{"compound": "Na2Sn2W3O12", "space_group": "No. 199", "method": "HSE", "calculated least direct gap [eV]": 4.24, "calculated band gap with spin-orbit coupling [eV]": 4.03}
{"compound": "Co3PtN", "space_group": "No. 194", "method": "r²SCAN", "density [g/cm³]": 11.64, "energy above competing phases [meV/atom]": 162, "cohesive energy [eV/atom]": 4.86, "states at Fermi level [per eV per atom]": 0.72}
{"compound": "LiMn2Si", "space_group": "F-43m", "method": "r²SCAN", "energy of formation [eV per atom]": -0.24}
{"compound": "ordered Mg0.2Cd0.8Se", "space_group": "No. 82", "method": "HSEsol", "calculated band gap [eV]": 1.83}